Relaxed structures from a DFT study of interstitial Li at the intrinsic stacking fault on (111) in InP (F-43m)

They can include metastable forms, forms that only their symmetry keeps from distorting, and reference structures, such as a clean host or a free molecule. Many lattices were held, and may come from another functional. Learned potentials proposed many of the starting structures, and made any amorphous part.

A periodic cell with the fault and a point defect at one site (96 In, 1 Li and 96 P atoms, charge +1), relaxed in r2SCAN:
193
Lattice="12.6145 -7.283 0 0 14.566 0 0 0 27.4822" pbc="T T T"
P 6.308 -3.642 2.564
P 10.509 -3.639 2.565
P 0.001 -0.001 2.565
P 4.207 -0.001 2.565
P 8.412 0 2.564
P 2.104 3.642 2.564
P 6.313 3.644 2.565
P 10.514 3.64 2.564
P 0.001 7.283 2.564
P 4.207 7.283 2.564
P 8.411 7.283 2.564
P 2.104 10.919 2.565
In 8.409 -4.856 3.416
In 12.611 -4.852 3.403
In 6.31 -1.215 3.413
In 10.513 -1.212 3.416
In 4.211 2.43 3.404
In 8.413 2.427 3.416
In 2.104 6.071 3.413
In 6.309 6.071 3.417
In 10.512 6.068 3.413
In 0 9.709 3.416
In 4.208 9.709 3.416
In 2.104 13.346 3.403
P 12.597 -4.848 5.985
P 6.31 -1.217 5.993
P 10.508 -1.213 5.995
P 4.218 2.434 5.986
P 8.412 2.427 5.995
P 12.612 2.421 5.994
P 2.101 6.072 5.993
P 6.308 6.07 5.995
P 10.507 6.066 5.993
P 4.204 9.706 5.995
P 8.403 9.711 5.994
P 2.101 13.332 5.985
In 2.099 1.212 6.739
In 12.612 -2.419 6.84
In 6.314 1.208 6.839
In 12.605 4.847 6.837
In 4.204 4.863 6.84
In 10.5 8.492 6.837
In 4.212 12.131 6.84
In 8.411 -2.431 6.85
In 10.51 1.212 6.853
In 8.405 4.852 6.85
In 2.101 8.499 6.85
In 6.305 8.495 6.853
P 2.093 1.208 9.34
P 8.407 -2.431 9.427
P 12.592 -2.413 9.423
P 6.326 1.22 9.422
P 10.507 1.21 9.431
P 12.604 4.822 9.42
P 4.219 4.869 9.423
P 8.403 4.852 9.427
P 2.098 8.497 9.427
P 6.301 8.495 9.431
P 10.478 8.505 9.42
P 4.206 12.112 9.423
In 4.25 -0.03 10.22
In 2.099 3.695 10.22
In 12.547 7.244 10.213
In 10.503 -3.639 10.303
In 8.417 -0.012 10.301
In 12.611 0.013 10.301
In 6.308 3.643 10.303
In 10.491 3.63 10.301
In 4.198 7.296 10.301
In 8.389 7.272 10.301
In 2.099 10.916 10.303
In 6.317 10.916 10.301
Li 2.06 1.187 11.668
P 6.294 -3.635 12.879
P 10.505 -3.641 12.878
P 0.074 0.044 12.875
P 4.115 0.046 12.874
P 8.392 0.001 12.879
P 12.613 -0.014 12.879
P 2.096 3.541 12.874
P 6.305 3.641 12.878
P 10.516 3.648 12.879
P 4.196 7.268 12.879
P 8.416 7.284 12.879
P 2.098 10.92 12.878
In 10.528 -6.071 13.726
In 4.19 -2.41 13.726
In 8.401 -2.427 13.746
In 6.279 1.211 13.726
In 10.507 1.212 13.742
In 0.008 4.834 13.726
In 4.187 4.833 13.726
In 8.409 4.856 13.746
In 2.098 8.49 13.746
In 6.302 8.494 13.742
In 0.006 12.154 13.726
In 2.099 1.212 14.152
P 4.205 -2.425 16.31
P 8.412 -2.431 16.321
P 6.303 1.211 16.309
P 10.51 1.214 16.318
P 0.002 4.855 16.309
P 4.199 4.855 16.309
P 8.403 4.852 16.321
P 12.611 4.858 16.309
P 2.101 8.501 16.32
P 6.305 8.497 16.318
P 10.512 8.494 16.31
P 2.101 1.214 16.62
In 6.309 -3.643 17.177
In 10.516 -3.644 17.179
In 8.41 -0.002 17.176
In 6.3 3.638 17.179
In 10.508 3.64 17.177
In -0.001 7.286 17.177
In 4.203 7.286 17.176
In 8.406 7.281 17.177
In 2.101 10.93 17.179
In 4.271 -0.039 17.257
In 2.101 3.72 17.257
In 12.545 7.244 17.257
P 6.31 -3.64 19.749
P 10.513 -3.641 19.749
P 8.411 0 19.749
P 6.308 3.642 19.749
P 10.512 3.643 19.749
P 0.002 7.285 19.749
P 4.205 7.285 19.749
P 8.41 7.283 19.749
P 2.103 10.926 19.749
P 4.223 -0.009 19.811
P 2.104 3.662 19.811
P 12.599 7.274 19.811
In 8.411 -4.857 20.609
In 12.607 -4.849 20.63
In 6.33 -1.225 20.64
In 10.515 -1.211 20.609
In 4.215 2.434 20.63
In 8.411 2.426 20.609
In 2.104 6.095 20.64
In 6.307 6.072 20.609
In 10.492 6.058 20.64
In -0.001 9.713 20.609
In 4.208 9.713 20.609
In 2.104 13.343 20.63
P 8.414 -4.855 23.182
P 2.106 -1.215 23.199
P 6.319 -1.217 23.205
P 10.517 -1.213 23.182
P 0.001 2.43 23.199
P 4.211 2.43 23.199
P 8.412 2.428 23.182
P 2.106 6.08 23.205
P 6.309 6.07 23.182
P 10.507 6.066 23.206
P 0.003 9.713 23.182
P 4.208 9.713 23.182
In 10.512 -6.068 24.048
In 4.211 -2.429 24.047
In 8.422 -2.431 24.049
In 2.106 1.215 24.047
In 6.314 1.215 24.048
In 10.515 1.215 24.038
In 0.002 4.86 24.047
In 4.21 4.86 24.047
In 8.404 4.852 24.049
In 2.106 8.508 24.049
In 6.311 8.498 24.038
In 0.001 12.137 24.048
P 10.514 -6.068 26.621
P 4.209 -2.428 26.62
P 8.415 -2.428 26.621
P 2.106 1.215 26.621
P 6.312 1.215 26.621
P 10.515 1.215 26.613
P 0.003 4.858 26.62
P 4.209 4.858 26.621
P 8.411 4.855 26.621
P 2.106 8.5 26.621
P 6.31 8.498 26.613
P 0.003 12.138 26.621
In 6.312 -3.642 27.47
In 10.516 -3.641 27.472
In 0.002 0 27.469
In 4.209 0 27.469
In 8.415 0.001 27.47
In 2.106 3.644 27.469
In 6.31 3.642 27.472
In 10.514 3.641 27.47
In 0.003 7.286 27.47
In 4.209 7.286 27.47
In 8.411 7.284 27.47
In 2.106 10.926 27.472

A periodic cell with the fault and a point defect at one site (96 In, 1 Li and 96 P atoms, charge +1), relaxed in r2SCAN:
193
Lattice="12.6145 -7.283 0 0 14.566 0 0 0 27.4822" pbc="T T T"
In 8.409 -0.002 0
In 10.51 3.641 0.004
In 8.405 7.281 0.001
In 2.1 10.925 0
In 6.305 10.924 0.004
In 2.102 3.642 0.177
P 6.306 -3.641 2.571
P 10.513 -3.637 2.56
P 0.004 -0.001 2.559
P 4.199 -0.001 2.559
P 8.408 0.001 2.569
P 12.61 -0.004 2.559
P 6.305 3.646 2.56
P 10.511 3.642 2.571
P 4.208 7.28 2.56
P 8.41 7.284 2.569
P 2.101 10.923 2.569
P 2.101 3.641 2.686
In 8.41 -4.854 3.427
In 6.305 -1.213 3.426
In 10.509 -1.212 3.433
In 8.408 2.429 3.427
In 6.309 6.071 3.434
In 10.513 6.07 3.427
In -0.001 9.709 3.427
In 4.204 9.709 3.427
In 2.102 13.35 3.433
In 12.58 -4.875 3.457
In 4.238 2.408 3.457
In 2.102 6.108 3.457
P 8.412 -4.853 5.999
P 12.609 -4.857 6.021
P 2.103 -1.214 6.002
P 6.307 -1.211 5.998
P 10.512 -1.211 6.002
P 4.212 2.426 6.02
P 8.409 2.43 5.999
P 2.103 6.078 6.021
P 6.31 6.072 6.003
P 10.515 6.072 5.999
P 0.001 9.711 5.998
P 4.206 9.711 5.999
In 4.207 -2.427 6.859
In 8.408 -2.426 6.859
In 12.612 -2.423 6.865
In 2.104 1.211 6.865
In 6.316 1.211 6.871
In 10.512 1.218 6.859
In 4.21 4.859 6.865
In 8.413 4.857 6.859
In 2.104 8.507 6.871
In 6.309 8.501 6.859
In 10.506 8.494 6.871
In 0 12.138 6.859
P 10.511 -6.068 9.441
P 4.207 -2.426 9.431
P 8.41 -2.425 9.431
P 2.104 1.216 9.436
P 6.312 1.215 9.441
P 10.513 1.218 9.431
P 0.001 4.858 9.436
P 4.207 4.858 9.436
P 8.412 4.858 9.432
P 2.104 8.503 9.44
P 6.31 8.5 9.432
P 0.001 12.14 9.431
In 6.309 -3.639 10.295
In 10.512 -3.638 10.293
In 0.001 0.001 10.293
In 4.207 0.001 10.293
In 8.415 0.001 10.298
In 2.104 3.644 10.294
In 6.311 3.645 10.293
In 10.514 3.644 10.295
In 0 7.287 10.293
In 4.208 7.287 10.293
In 8.408 7.284 10.298
In 2.104 10.931 10.298
P 6.308 -3.639 12.876
P 10.513 -3.638 12.873
P 0.002 0.002 12.873
P 4.205 0.002 12.873
P 8.413 0.002 12.878
P 2.104 3.644 12.875
P 6.309 3.645 12.874
P 10.513 3.644 12.876
P 0 7.285 12.873
P 4.207 7.285 12.873
P 8.409 7.284 12.878
P 2.104 10.929 12.878
In 10.514 -6.066 13.725
In 4.207 -2.424 13.733
In 8.411 -2.427 13.733
In 2.103 1.216 13.729
In 6.307 1.217 13.725
In 10.515 1.217 13.733
In 0.001 4.858 13.729
In 4.206 4.858 13.73
In 8.41 4.856 13.734
In 2.103 8.498 13.725
In 6.307 8.499 13.734
In 0 12.142 13.734
P 10.514 -6.067 16.309
P 4.206 -2.423 16.318
P 8.413 -2.428 16.318
P 2.103 1.215 16.314
P 6.304 1.217 16.308
P 10.515 1.214 16.318
P 0 4.856 16.314
P 4.205 4.857 16.314
P 8.407 4.855 16.318
P 2.103 8.495 16.308
P 6.304 8.497 16.318
P 0 12.143 16.318
In 6.308 -3.64 17.164
In 10.516 -3.643 17.166
In -0.001 0.007 17.166
In 4.206 0.006 17.165
In 8.406 0.004 17.153
In 2.103 3.643 17.159
In 6.304 3.64 17.166
In 10.512 3.643 17.164
In 0.005 7.282 17.165
In 4.201 7.283 17.166
In 8.413 7.286 17.156
In 2.103 10.921 17.154
P 12.611 -7.274 19.749
P 6.306 -3.642 19.744
P 10.517 -3.648 19.749
P 4.204 0.008 19.749
P 8.393 0.008 19.732
P 2.101 3.642 19.741
P 6.298 3.636 19.749
P 10.51 3.642 19.744
P 0.006 7.28 19.748
P 4.195 7.28 19.749
P 8.421 7.29 19.734
P 2.101 10.907 19.732
In 10.499 -1.207 20.549
In 2.1 13.339 20.549
In 8.408 -4.852 20.597
In 6.302 -1.216 20.596
In 0.009 2.434 20.613
In 4.193 2.433 20.612
In 8.408 2.432 20.596
In 12.609 2.426 20.596
In 2.1 6.057 20.612
In 6.315 6.075 20.554
In 10.514 6.067 20.597
In 4.207 9.709 20.596
P 10.407 -1.158 23.133
P 6.392 6.119 23.139
P 2.097 13.234 23.133
P 8.427 -4.846 23.176
P 6.281 -1.202 23.175
P 4.16 2.447 23.209
P 8.384 2.44 23.175
P 12.611 2.401 23.175
P 0.038 2.45 23.211
P 2.095 6.023 23.21
P 10.529 6.081 23.176
P 4.202 9.683 23.176
In 10.528 -6.059 24.049
In 12.454 -2.336 23.978
In 2.101 1.03 23.977
In 6.286 1.223 24.049
In 4.343 4.936 23.986
In 2.099 8.475 24.049
In 8.362 -2.431 24.052
In 10.487 1.249 24.051
In 12.588 4.817 24.052
In 8.445 4.856 24.051
In 6.324 8.528 24.051
In 4.222 12.1 24.051
Li 2.065 3.62 24.888
P 4.2 -2.423 26.62
P 8.412 -2.43 26.62
P 6.307 1.212 26.617
P 10.513 1.209 26.62
P 2.099 1.254 26.584
P 0.032 4.833 26.585
P 4.168 4.834 26.59
P 8.402 4.853 26.62
P 2.1 8.498 26.617
P 6.301 8.492 26.62
P 10.507 8.494 26.617
P -0.001 12.143 26.62
In 10.52 -3.646 27.47
In 0 0.011 27.469
In 4.199 0.011 27.469
In 6.295 3.637 27.471
In 0.006 7.274 27.469
In 4.195 7.275 27.47

A periodic cell with the fault and a point defect at one site (96 In, 1 Li and 96 P atoms, charge +1), relaxed in r2SCAN:
193
Lattice="12.6145 -7.283 0 0 14.566 0 0 0 27.4822" pbc="T T T"
P 10.518 -3.646 2.563
P 0.006 -0.004 2.563
P 4.209 -0.004 2.558
P 8.417 -0.005 2.563
P 2.107 3.637 2.563
P 6.311 3.636 2.563
P 10.517 3.639 2.563
P 0.005 7.277 2.558
P 4.209 7.278 2.563
P 8.416 7.279 2.558
P 2.108 10.922 2.563
P 6.314 10.919 2.563
In 2.109 -1.216 3.414
In 6.312 -1.217 3.407
In 10.52 -1.219 3.413
In 0.006 2.423 3.414
In 4.209 2.421 3.414
In 8.415 2.423 3.411
In 2.106 6.064 3.414
In 6.314 6.065 3.407
In 10.517 6.067 3.414
In 0.006 9.705 3.407
In 4.211 9.706 3.411
In 8.417 9.704 3.413
P 2.109 -1.214 5.995
P 6.306 -1.214 5.986
P 10.521 -1.218 5.995
P 0.005 2.424 5.996
P 4.208 2.421 5.995
P 8.415 2.424 5.991
P 2.104 6.065 5.995
P 6.319 6.069 5.986
P 10.516 6.069 5.995
P 0.005 9.7 5.986
P 4.21 9.707 5.991
P 8.417 9.704 5.995
In 10.521 -6.071 6.85
In 8.409 -2.428 6.819
In 6.314 1.211 6.842
In 10.516 1.211 6.842
In 0.005 4.848 6.849
In 8.415 4.85 6.842
In 4.216 4.855 6.82
In 2.109 8.494 6.842
In 6.311 8.494 6.842
In 0.005 12.128 6.821
In 4.21 12.133 6.842
In 2.105 1.212 6.851
P 10.529 -6.064 9.442
P 4.203 -2.426 9.422
P 8.366 -2.403 9.403
P 2.094 1.219 9.442
P 6.305 1.215 9.422
P 10.517 1.204 9.421
P 0.004 4.838 9.441
P 4.256 4.88 9.404
P 8.42 4.857 9.422
P 2.106 8.486 9.421
P 6.319 8.498 9.421
P 0.004 12.081 9.404
In 10.442 -3.601 10.235
In 2.18 3.682 10.235
In 0.004 14.478 10.236
In 4.206 -0.001 10.286
In 8.408 0.016 10.289
In 6.33 3.635 10.289
In 10.503 3.625 10.289
In 0.004 7.277 10.285
In 4.215 7.299 10.289
In 8.417 7.282 10.285
In 2.12 10.908 10.289
In 6.293 10.917 10.289
Li 0.001 2.424 11.965
P 10.541 -3.659 12.86
P 0.003 0.027 12.861
P 4.232 -0.016 12.867
P 8.427 -0.005 12.87
P 2.08 3.624 12.86
P 6.301 3.628 12.87
P 10.51 3.653 12.87
P 0.003 7.308 12.867
P 4.194 7.278 12.869
P 8.389 7.267 12.867
P 2.111 10.935 12.87
P 6.32 10.91 12.87
In 4.222 -2.438 13.747
In 8.407 -2.427 13.74
In 6.324 1.204 13.747
In 10.516 1.227 13.747
In 8.399 4.845 13.747
In 4.213 4.856 13.74
In 2.105 8.51 13.747
In 6.297 8.486 13.747
In 0.003 12.129 13.74
In 2.166 1.177 13.788
In 0.003 4.922 13.788
In 10.455 8.459 13.788
P 4.213 -2.431 16.32
P 8.418 -2.432 16.312
P 2.111 1.209 16.345
P 6.314 1.209 16.32
P 10.517 1.215 16.32
P 0.004 4.859 16.345
P 4.205 4.85 16.312
P 8.41 4.852 16.32
P 2.106 8.498 16.32
P 6.309 8.492 16.32
P 10.511 8.492 16.345
P 0.004 12.14 16.312
In 10.511 -3.641 17.191
In 4.222 -0.01 17.193
In 8.418 -0.003 17.18
In 2.112 3.642 17.191
In 6.31 3.636 17.18
In 10.515 3.642 17.18
In 0.004 7.295 17.193
In 4.205 7.28 17.18
In 8.402 7.273 17.193
In 2.109 10.925 17.18
In 6.313 10.919 17.18
In 0.004 14.557 17.191
P 6.314 -3.645 19.749
P 8.415 -0.005 19.749
P 6.31 3.638 19.749
P 10.518 3.639 19.749
P 4.209 7.278 19.749
P 2.106 10.922 19.749
P 10.516 -3.644 19.757
P 4.212 -0.005 19.759
P 2.108 3.639 19.757
P 0.005 7.282 19.759
P 8.412 7.278 19.759
P 0.005 14.561 19.757
In 2.109 -1.219 20.615
In 6.315 -1.219 20.614
In 10.517 -1.215 20.615
In 0.005 2.424 20.613
In 4.212 2.424 20.615
In 8.415 2.424 20.606
In 2.108 6.068 20.615
In 6.309 6.064 20.614
In 10.516 6.064 20.615
In 0.005 9.711 20.614
In 4.21 9.707 20.606
In 8.413 9.707 20.615
P 6.314 -1.219 23.185
P 10.517 -1.218 23.185
P 0.005 2.423 23.184
P 4.21 2.423 23.185
P 8.415 2.423 23.179
P 2.108 6.065 23.185
P 6.311 6.064 23.185
P 10.517 6.064 23.186
P 0.005 9.708 23.185
P 4.21 9.706 23.179
P 8.414 9.706 23.185
P 2.108 13.347 23.185
In 10.517 -6.073 24.04
In 8.416 -2.432 24.042
In 2.108 1.21 24.04
In 6.314 1.209 24.039
In 10.517 1.211 24.039
In 8.414 4.85 24.039
In 0.005 4.851 24.04
In 4.209 4.851 24.042
In 2.108 8.494 24.039
In 6.311 8.492 24.039
In 0.005 12.135 24.042
In 4.211 12.133 24.039
P 10.518 -6.073 26.614
P 8.415 -2.432 26.616
P 2.107 1.21 26.614
P 6.313 1.209 26.613
P 10.517 1.211 26.613
P 0.005 4.85 26.614
P 4.209 4.851 26.616
P 8.413 4.85 26.613
P 2.108 8.494 26.613
P 6.311 8.492 26.613
P 0.005 12.135 26.616
P 4.211 12.133 26.613
In 10.518 -3.646 27.468
In 0.005 -0.004 27.468
In 4.21 -0.004 27.464
In 8.416 -0.004 27.468
In 2.107 3.637 27.468
In 6.312 3.636 27.468
In 10.517 3.638 27.468
In 0.005 7.279 27.464
In 4.209 7.279 27.468
In 8.415 7.279 27.464
In 2.108 10.921 27.468
In 6.313 10.919 27.468

A periodic cell with the fault and a point defect at one site (96 In, 1 Li and 96 P atoms, charge +1), relaxed in r2SCAN:
193
Lattice="12.6145 -7.283 0 0 14.566 0 0 0 27.4822" pbc="T T T"
In 10.469 -3.643 0.003
In 0.019 0.011 0
In 8.393 0.01 0
In 12.593 0.037 0.002
In 10.55 3.643 0.002
In 4.205 7.262 0
In 8.43 7.314 0.002
In 2.08 10.887 0.003
In 6.329 10.887 0.002
Li 4.159 2.404 0.845
P 4.206 0.04 2.535
P 2.139 3.619 2.535
P 6.274 3.62 2.542
P 6.307 -3.637 2.571
P 10.519 -3.644 2.571
P 8.413 -0.001 2.568
P 10.509 3.639 2.571
P 0.006 7.277 2.571
P 4.207 7.284 2.568
P 8.408 7.278 2.571
P 2.105 10.929 2.571
P -0.001 14.564 2.568
In 8.411 -4.856 3.437
In 2.106 -1.204 3.421
In 6.307 -1.203 3.42
In 10.516 -1.216 3.433
In 0.013 2.423 3.421
In 8.402 2.424 3.422
In 2.113 6.06 3.42
In 6.301 6.062 3.422
In 10.511 6.067 3.434
In 0.002 9.709 3.437
In 4.206 9.712 3.433
In 4.209 2.427 3.612
P 2.108 -1.217 5.993
P 6.303 -1.217 5.992
P 10.511 -1.215 6.002
P 0.002 2.431 5.993
P 8.409 2.43 5.994
P 2.099 6.063 5.992
P 6.311 6.064 5.994
P 10.513 6.068 6.002
P 0 9.709 6.004
P 4.205 9.708 6.002
P 8.41 9.709 6.004
P 4.205 2.425 6.121
In 10.514 -6.07 6.86
In 8.408 -2.429 6.86
In 12.613 -2.428 6.866
In 2.069 1.192 6.891
In 6.341 1.193 6.891
In 10.512 1.213 6.86
In 4.205 4.892 6.891
In 8.412 4.855 6.867
In 2.103 8.493 6.859
In 6.308 8.494 6.86
In 0.002 12.137 6.86
In 4.205 12.134 6.866
P 10.513 -6.071 9.431
P 8.408 -2.429 9.43
P 12.613 -2.429 9.434
P 10.51 1.212 9.431
P 8.41 4.854 9.435
P 2.102 8.493 9.43
P 6.306 8.493 9.431
P 0 12.137 9.431
P 4.204 12.135 9.434
P 2.096 1.208 9.454
P 6.312 1.208 9.454
P 4.204 4.86 9.454
In 10.51 -3.644 10.296
In 4.204 -0.007 10.303
In 8.417 -0.006 10.308
In 2.098 3.642 10.303
In 6.311 3.642 10.303
In 10.514 3.639 10.296
In -0.001 7.283 10.296
In 4.204 7.29 10.308
In 8.41 7.283 10.296
In 12.606 7.276 10.308
In 2.1 10.921 10.295
In 6.308 10.921 10.296
P 6.307 -3.642 12.874
P 10.511 -3.643 12.874
P 4.204 -0.002 12.879
P 8.412 -0.003 12.883
P 2.1 3.641 12.879
P 6.307 3.641 12.879
P 10.511 3.64 12.874
P 0 7.282 12.874
P 4.204 7.285 12.884
P 8.408 7.282 12.874
P 12.611 7.28 12.884
P 2.101 10.924 12.874
In 8.409 -2.431 13.737
In 12.612 -2.428 13.736
In 2.101 1.213 13.735
In 6.307 1.213 13.735
In 10.514 1.214 13.737
In 4.204 4.855 13.735
In 8.411 4.856 13.736
In 12.613 4.851 13.738
In 2.099 8.498 13.738
In 6.308 8.498 13.738
In 10.508 8.497 13.738
In 4.204 12.135 13.736
P 10.51 -6.068 16.318
P 4.204 -2.427 16.317
P 8.411 -2.428 16.318
P 2.103 1.216 16.316
P 6.306 1.216 16.315
P 10.514 1.216 16.318
P -0.001 4.857 16.317
P 4.204 4.855 16.315
P 8.41 4.858 16.317
P 12.613 4.855 16.318
P 2.101 8.5 16.319
P 6.308 8.5 16.318
In 6.308 -3.638 17.171
In 10.513 -3.641 17.172
In 0 0.002 17.163
In 4.205 0.001 17.167
In 8.409 0.002 17.162
In 2.102 3.643 17.167
In 6.308 3.643 17.167
In 10.511 3.642 17.171
In 0.001 7.284 17.171
In 4.205 7.284 17.162
In 8.408 7.284 17.172
In 2.102 10.928 17.172
P 6.308 -3.636 19.749
P 0.002 0.004 19.74
P 4.205 0.003 19.745
P 8.407 0.005 19.739
P 2.103 3.644 19.745
P 6.307 3.645 19.745
P 10.51 3.643 19.75
P 0.003 7.285 19.75
P 4.205 7.283 19.739
P 10.515 -3.64 19.75
P 8.407 7.285 19.75
P 2.103 10.931 19.75
In 8.41 -4.852 20.597
In 2.102 -1.206 20.599
In 6.308 -1.206 20.598
In 10.508 -1.208 20.587
In 0.004 2.428 20.599
In 4.205 2.431 20.592
In 8.406 2.428 20.598
In 2.107 6.07 20.598
In 6.303 6.07 20.599
In 10.516 6.075 20.59
In 0 9.714 20.597
In 4.205 9.709 20.587
P 8.411 -4.853 23.178
P 2.101 -1.202 23.183
P 6.31 -1.203 23.181
P 10.498 -1.202 23.166
P 0.008 2.424 23.183
P 4.206 2.431 23.175
P 8.403 2.425 23.182
P 2.111 6.069 23.182
P 6.3 6.069 23.183
P 10.525 6.079 23.169
P 0.001 9.714 23.178
P 4.206 9.696 23.166
In 10.513 -6.063 24.031
In 8.407 -2.427 24.03
In 12.604 -2.418 23.982
In 2.115 1.223 24.047
In 6.298 1.222 24.045
In 10.513 1.221 24.03
In 4.206 4.846 24.046
In 8.419 4.863 23.989
In 2.1 8.498 24.03
In 6.312 8.498 24.03
In 0.004 12.139 24.031
In 4.206 12.128 23.982
P 10.533 -6.059 26.61
P 8.388 -2.415 26.609
P 12.513 -2.37 26.566
P 2.145 1.238 26.645
P 6.267 1.232 26.642
P 10.49 1.228 26.609
P 4.2 4.809 26.643
P 8.495 4.905 26.573
P 2.103 8.471 26.609
P 6.308 8.471 26.609
P 4.204 12.021 26.566
P 0.02 12.151 26.61
In 4.208 -0.184 27.41
In 1.945 3.734 27.41
In 6.446 3.72 27.421

A periodic cell with the fault and a point defect at one site (96 In, 1 Li and 96 P atoms, charge +1), relaxed in r2SCAN:
193
Lattice="12.6145 -7.283 0 0 14.566 0 0 0 27.4822" pbc="T T T"
In 10.497 -3.636 0.003
In 4.204 -0.069 0.045
In 8.418 -0.006 0.001
In 12.601 0.009 0.003
In 10.525 3.647 0.003
In 2.042 3.676 0.045
In 6.366 3.675 0.045
In 4.204 7.294 0.001
In 8.421 7.292 0.002
In 12.604 7.277 0.001
In 2.099 10.909 0.003
In 6.308 10.909 0.003
P 10.506 -3.64 2.571
P 0.006 0.003 2.568
P 4.203 -0.007 2.596
P 8.4 0.003 2.568
P 12.608 0.001 2.571
P 2.096 3.643 2.596
P 6.31 3.643 2.596
P 10.515 3.643 2.571
P 4.203 7.273 2.568
P 8.413 7.284 2.571
P 2.101 10.918 2.571
P 6.305 10.918 2.571
In 12.601 -4.856 3.443
In 6.312 -1.225 3.443
In 10.506 -1.212 3.432
In 4.203 2.427 3.441
In 8.42 2.427 3.443
In 12.613 2.427 3.439
In 2.095 6.079 3.443
In 6.312 6.078 3.443
In 10.515 6.071 3.432
In 4.203 9.704 3.432
In 8.408 9.71 3.439
In 2.095 13.34 3.443
P 12.611 -4.857 6.009
P 6.307 -1.217 6.009
P 10.508 -1.214 6.002
P 4.204 2.427 6.007
P 8.411 2.426 6.009
P 2.101 6.07 6.009
P 6.307 6.07 6.009
P 10.514 6.069 6.002
P -0.001 9.71 6.007
P 4.204 9.706 6.002
P 8.408 9.709 6.007
P 2.1 13.349 6.009
In 8.41 -2.43 6.868
In 12.611 -2.427 6.863
In 2.1 1.212 6.865
In 6.307 1.212 6.865
In 10.513 1.212 6.868
In 4.204 4.855 6.865
In 8.412 4.856 6.863
In 12.612 4.853 6.868
In 2.101 8.498 6.868
In 6.306 8.498 6.868
In 10.509 8.495 6.868
In 4.204 12.134 6.863
P 10.512 -6.07 9.437
P 4.205 -2.429 9.434
P 8.41 -2.428 9.437
P 2.103 1.213 9.435
P 6.307 1.213 9.435
P 10.512 1.213 9.437
P 0 4.855 9.434
P 4.205 4.855 9.435
P 8.41 4.855 9.434
P 2.102 8.497 9.437
P 6.307 8.497 9.437
P 0 12.137 9.437
In 6.307 -3.642 10.297
In 10.513 -3.642 10.297
In 0 0 10.296
In 4.205 -0.001 10.295
In 8.41 0 10.296
In 2.102 3.641 10.295
In 6.308 3.641 10.295
In 10.512 3.641 10.297
In 0 7.282 10.297
In 4.205 7.282 10.296
In 8.41 7.282 10.296
In 2.103 10.924 10.297
P 6.307 -3.641 12.876
P 10.514 -3.641 12.876
P 0.002 0 12.875
P 4.206 0 12.875
P 8.409 0 12.875
P 2.103 3.641 12.875
P 6.308 3.641 12.875
P 10.512 3.642 12.876
P 0.001 7.281 12.876
P 4.205 7.282 12.875
P 8.41 7.281 12.876
P 2.104 10.925 12.876
In 10.513 -6.07 13.729
In 4.205 -2.426 13.734
In 8.41 -2.428 13.729
In 2.104 1.214 13.732
In 6.307 1.214 13.732
In 10.512 1.213 13.729
In 0.002 4.854 13.734
In 4.205 4.854 13.732
In 8.409 4.854 13.734
In 2.103 8.496 13.729
In 6.308 8.496 13.729
In 0.001 12.138 13.729
P 10.513 -6.069 16.311
P 4.206 -2.425 16.317
P 8.41 -2.427 16.312
P 2.104 1.214 16.316
P 6.308 1.214 16.316
P 10.513 1.214 16.312
P 0.003 4.854 16.317
P 4.206 4.855 16.316
P 8.409 4.854 16.317
P 2.103 8.497 16.311
P 6.309 8.497 16.312
P 0.002 12.138 16.311
In 6.309 -3.642 17.16
In 10.512 -3.641 17.16
In 0 0 17.161
In 4.206 0.003 17.166
In 8.412 -0.001 17.161
In 2.106 3.64 17.166
In 6.306 3.64 17.166
In 10.515 3.642 17.16
In 0.001 7.284 17.16
In 4.206 7.285 17.161
In 8.412 7.284 17.16
In 2.103 10.924 17.16
P 10.509 -3.639 19.739
P 8.413 -0.001 19.74
P 12.612 0.002 19.739
P 10.517 3.644 19.739
P 4.206 7.286 19.74
P 8.414 7.285 19.739
P 12.613 7.282 19.74
P 2.103 10.92 19.739
P 6.308 10.92 19.739
P 4.206 -0.001 19.751
P 2.102 3.642 19.751
P 6.309 3.642 19.751
In 8.411 -4.855 20.594
In 12.607 -4.857 20.583
In 6.314 -1.22 20.583
In 10.514 -1.214 20.594
In 4.206 2.428 20.583
In 8.419 2.426 20.583
In 2.101 6.077 20.583
In 6.311 6.077 20.583
In 10.512 6.069 20.594
In 0.001 9.711 20.594
In 4.206 9.712 20.594
In 2.098 13.346 20.583
P 8.409 -4.855 23.174
P 12.592 -4.847 23.165
P 6.311 -1.237 23.165
P 10.513 -1.214 23.174
P 4.205 2.428 23.202
P 8.432 2.436 23.165
P 2.084 6.085 23.165
P 6.325 6.085 23.165
P 10.511 6.069 23.175
P 0 9.71 23.174
P 4.205 9.711 23.174
P 2.098 13.328 23.165
In 8.42 -2.435 24.035
In 12.611 -2.426 24.034
In 2.042 1.179 23.987
In 6.367 1.179 23.987
In 10.523 1.209 24.035
In 12.604 4.848 24.035
In 4.205 4.925 23.987
In 8.413 4.857 24.034
In 2.101 8.509 24.035
In 6.308 8.509 24.035
In 10.501 8.492 24.035
In 4.205 12.134 24.034
Li 4.204 2.427 25.745
P 10.52 -6.059 26.611
P 8.395 -2.426 26.611
P 12.59 -2.414 26.609
P 2.122 1.225 26.605
P 6.286 1.225 26.606
P 10.502 1.224 26.611
P 4.204 4.832 26.605
P 8.432 4.869 26.61
P 2.097 8.484 26.611
P 6.311 8.484 26.611
P 0.012 12.14 26.611
P 4.204 12.11 26.609
